Calculated properties

ordered Mg₀.₂₅Cd₀.₇₅Te (space group Pm3̄m) | DFT (PBEsol) | average volume per atom 26.8 Å3/atom